Simulation summary

- Co4B2H [I-42m]: r²SCAN energy of formation -0.06 eV/atom
- Cs4HgS2 [R-3m, No. 166]: r2SCAN+rVV10 energy of formation -1.05 eV/atom
- BaGa5Si3 [Pmm2, No. 25]: r²SCAN energy of formation -0.10 eV/atom
- Sr2Ge2Si [P41212, No. 92]: r²SCAN energy of formation -0.61 eV/atom
- AlBN2 [Pmc21]: r²SCAN energy of formation -1.36 eV/atom
- ordered Sn0.5Ge0.25Si0.25 [P4/nmm, No. 129]: r²SCAN energy of formation 0.33 eV/atom
- Zn3SnSe5 [P3m1, No. 156]: r2SCAN+rVV10 energy of formation -0.68 eV/atom
- nitronium nitrate (nitrogen(V) oxide), spin-unpolarized: r2SCAN+rVV10 energy of formation -0.18 eV/atom; vs experimental value: N2O5 (solid, P63/mmc): formation enthalpy = -43.1 kJ/mol (298 K)
- RuNb2O7 [C2221, No. 20]: r2SCAN+rVV10 energy of formation -2.37 eV/atom
- TiSbS3 [Pnma, No. 62], spin-unpolarized: optB86b-vdW energy of formation -0.90 eV/atom
- ordered GaSb0.5As1.5 [P3m1, No. 156]: r2SCAN+rVV10 energy of formation -0.22 eV/atom
- Ga4O5 [Pnma, No. 62]: r²SCAN energy of formation -1.92 eV/atom
- CoRh3O6 [R3m, No. 160]: r2SCAN+U energy of formation -1.08 eV/atom
- Sc3MgPtP5 [R3m]: r2SCAN+rVV10 energy of formation -1.21 eV/atom
- CoSi2Bi [P-3m1, No. 164], spin-unpolarized: r2SCAN+rVV10 energy of formation -0.23 eV/atom
- BaS3 [P-421m]: HSEsol energy of formation -1.25 eV/atom
- ZrWN2 [C2/m, No. 12]: r²SCAN energy of formation -1.18 eV/atom
- Mg5ZnTi4V2N12 [C2/m]: r²SCAN energy of formation -1.32 eV/atom
- Ru2P2Se [Pmn21, No. 31]: r2SCAN+rVV10 energy of formation -0.56 eV/atom
- LaAlTiO5 [C2/c, No. 15], spin-unpolarized: r²SCAN energy of formation -3.50 eV/atom
- CTeO5 [P21/c]: r²SCAN energy of formation -1.07 eV/atom
- TaMo2C2 [P21/c]: r²SCAN energy of formation -0.33 eV/atom
- YAl3S6 [C2/c, No. 15]: r2SCAN+rVV10 energy of formation -1.53 eV/atom
- Si2Se3 [P1, No. 1]: r2SCAN+rVV10 energy of formation -0.43 eV/atom